In2Sn17 (#5) was studied in DFT-r2SCAN, where its volume equals 36.7 Å³/atom.
Within G0W0 with spin-orbit coupling, Rb2MgGeS4 (#5) is found to have a calculated band gap of 4.98 eV.
NiPt3Be2 (#63) was studied in DFT-r2SCAN, where its net magnetic moment equals 0.00 μB/atom.
Within isotropic Eliashberg theory in PBEsol, MgAl2Si2 (#164) is found to have a superconducting temperature by isotropic Eliashberg theory of 0.2 K.
Na5Li3Nb8O24 (#146) was studied in DFT-r2SCAN (remark: without LO-TO splitting), where its highest zone-center phonon frequency equals 913 cm-1.
Y6Th9P16 (R-3m) was studied in DFT-r2SCAN, where its net magnetic moment equals 0.00 μB/atom.
tetragonal zirconium oxide sulfide was studied in DFT-HSE06, where its calculated band gap equals 1.60 eV.
Within r2SCAN+rVV10, Mo2O6·H2O (P21) is found to have a formation energy of -1.79 eV/atom.
AuGa2Al3 (#63) was studied in DFT-PBEsol, where its density equals 6.49 g/cm³ and its states at Fermi level equals 0.31 per eV per atom.
Pd3ZnIn2 (#164) was studied in DFT-PBEsol, where its volume equals 16.1 Å³/atom.
BaCaSn (Pnma) was studied in DFT-r2SCAN (remark: without LO-TO splitting), where its highest zone-center phonon frequency equals 172 cm-1.
Hg3ZrTe2Br6 (R-3m) was studied in r2SCAN+rVV10 with independent particles and HSE06's gap, where absorption reaches 1 per μm, where its photon energy at which absorption reaches 1 per μm equals 3.39 eV.
Within r2SCAN+rVV10, TeO2 (P212121) is found to have a change of the mean refractive index with pressure of 31.54 10⁻³ per GPa, a largest stress-optic coefficient of 26.56 per TPa, a largest acousto-optic figure of merit for longitudinal sound of 95.2 10⁻¹⁵ s³/kg and a largest Brillouin figure n⁷p²/ρv of 934.4 10⁻⁹ m² s/kg.
Cu2NbCl7 (#1) was studied in DFT-HSE06, where its calculated least direct gap equals 1.41 eV.
Within r2SCAN+rVV10, SrSnP2Se6 (#4) (remark: without LO-TO splitting) is found to have a highest zone-center phonon frequency of 478 cm-1.
Within Boltzmann equation in PET-MAD, on a structure that the potential relaxed and DFT didn't, RbNa2TaO4 (#152) (temperature: 300) is found to have a mean lattice thermal conductivity at 300 K by the Boltzmann equation in a learned potential of 1.37 W/(m K), a lattice thermal conductivity in its best direction at 300 K by the Boltzmann equation in a learned potential of 1.41 W/(m K), a lattice thermal conductivity in its worst direction at 300 K by the Boltzmann equation in a learned potential of 1.29 W/(m K), a ratio of the best direction's lattice thermal conductivity to the worst's at 300 K by the Boltzmann equation in a learned potential of 1.09, a mean lattice thermal conductivity with one isotope of each element at 300 K by the Boltzmann equation in a learned potential of 1.38 W/(m K) and a mean width of the phonons, as a share of their frequency, at 300 K by the Boltzmann equation in a learned potential of 3.8 %.
Lu2AgCuTe4 (#156) was studied in r2SCAN+rVV10, where its density equals 7.50 g/cm³, its energy above competing phases equals 41 meV/atom and its cohesive energy equals 4.27 eV/atom.
Within r2SCAN+rVV10, Tl5O2Br (#11) (spin-unpolarized) is found to have a calculated least direct gap of 1.17 eV.
BeGa2Te4 (#82) was studied in r2SCAN+rVV10, where its volume equals 28.3 Å³/atom.
BaPtI6 (#15) was studied in DFT-HSE06, where its calculated band gap equals 1.49 eV.
Within DFT-r2SCAN, CaTiN2 (#59) is found to have a density of 3.60 g/cm³, an energy above competing phases of -93 meV/atom and a cohesive energy of 5.73 eV/atom.
Within DFT-r2SCAN, TcPoS (#216) is found to have a density of 8.15 g/cm³, an energy above competing phases of -118 meV/atom, a cohesive energy of 4.30 eV/atom and a states at Fermi level of 0.11 per eV per atom.
ScZn10Al2 (#71) was studied in r2SCAN+rVV10, where its formation energy equals -0.14 eV/atom.
Within r2SCAN+rVV10, cadmium polonide (#216) is found to have a plasmonic quality −ε1/ε2 at 633 nm of 0.00, a reflectance at 633 nm of 34 %, a transmittance of daylight through a film 10 nm thick of 39 % and a contrast of the reflectance between polarisations at 633 nm of 0 points.